First-principles data

r2SCAN+D3(BJ) predicts that monoclinic CaBiO₂Cl (space group No. 11) has a frequency of the lowest Γ-point optical mode (negative values denote imaginary frequencies) of 74.54 cm-1, a one-third of the trace of the high-frequency dielectric tensor of 3.829 and a n∞ (orientational average) of 1.957.
r2SCAN predicts that orthorhombic MgCd₂Zn₂S₅ (space group No. 44) (-1% biaxial strain in the (001) plane) has a frequency of the lowest Γ-point optical mode (negative values denote imaginary frequencies) of 41.75 cm-1.